Formula, Symmetry, System, Method, Remark, Result, experimental value
B2 CoAl, Pm-3m, "+4.5% uniaxial strain along [111], other dimensions held", EAM (force field), -, lowest Γ-point phonon frequency excluding acoustic modes (imaginary reported as negative) 289.0 cm^-1, -
cubic ordered Si0.125Ge0.875, P-43m, -, r²SCAN, -, lowest Γ-point phonon frequency excluding acoustic modes (imaginary reported as negative) 82.41 cm^-1, -
Mn3Fe3Ga2, Amm2, +1.5% biaxial strain in the (010) plane, GGA-PBEsol, -, net spin moment 1.2 Bohr magnetons per atom, -
hexagonal NbVN2, P-6m2, -, GGA-PBEsol, -, cell volume per atom 10 Å3/atom, -
ZnGeO3 ilmenite, -, -, GGA-PBE, -, calculated minimum vertical band gap 2.301 eV, -
VTiSi2, Cmmm, -, GGA-PBE, -, "near-Fermi-level density of states (DOS, window half-width ≈ 0.2 eV) 0.652 states/eV per atom", -
orthorhombic AlB3N2P2, Pmm2, -, HSE, -, calculated band-gap energy 1.1 eV, -
zinc-blende MgS, -, -, r²SCAN, -, unit-cell parameter a 5.663 Å; crystallographic density Dx 2.062 g/cm³; avg. NN distance rNN 2.452 Å; shortest Mg–neighbor distance in the first coordination shell 2.452 Å; maximum distance from Mg to its first-shell neighbors 2.452 Å, "a = 5.62 Å (zincblende); MgS (cubic, Fm-3m): density 2.68 g/cm³ (theoretical density)"
trigonal ordered In0.5Ga0.5P0.5As0.5, P3m1, -, GGA-PBEsol, -, cell volume per atom 24 Å3/atom, -
B1 CaTe, -, -, r²SCAN, -, me* 0.36 m₀, -
HgAs2O6, P-31m, +2.25% biaxial strain in the (0001) plane, GGA-PBEsol, without LO-TO splitting, highest Γ-point phonon frequency 688 cm^-1, -
MoS2, -, "nanosheet, uniaxially strained in-plane by +0.5%, normal to a shortest lattice vector", GGA-PBE, -, elastic strain energy 0.230 meV per atom; uniaxial membrane stress (negative in compression) 0.611 N/m, -
tetragonal Au4VO4, I-42m, "uniaxial [001] strain of +3%, laterally clamped", GGA-PBEsol, -, calculated band-gap energy 0.0 eV, -
cristobalite-type BAsO4, I-4, +1.5% biaxial strain in the (110) plane, GW (G₀W₀@PBEsol), -, calculated band-gap energy 7.3 eV, -
Bi2TiInO6, Amm2, -, AM05, -, "near-Fermi-level density of states (DOS, window half-width ≈ 0.2 eV) 0.329 states/eV per atom", -
zinc-blende AlP, F-43m, -1.2% biaxial strain in the (110) plane, SevenNet-l3i5+D3(BJ) (machine-learned potential), without LO-TO splitting, highest Γ-point phonon frequency 418 cm^-1, "unstrained AlP (zincblende, F-43m): zone-centre TO phonon 439.4 cm⁻¹ (single crystal)"